With DFT-PBEsol, we obtain for TiAl2 [Cmmm] (remark: without LO-TO splitting) a highest phonon wavenumber at q = 0 (without LO–TO splitting) of 357 1/cm.

Calculations on RuB [I41md] with DFT-PBEsol yield an electron-phonon resistivity at 300 K of 25.2 μΩ cm.